## am-InGaZnO4, O atom (bonded to 2 In and 1 Ga; 3.51 Å from the defect) at an O vacancy (charge +2; the missing O was bonded to 3 In and 1 Zn; nearest metals In at 2.2 Å, Zn at 2.3 Å, In at 2.4 Å, In at 2.6 Å and Ga at 3.1 Å)
LAK on r²SCAN geometries results
remark: such values missed their lab check; a learned potential made the glass
¹⁷O quadrupolar coupling constant C_Q: 3.70 MHz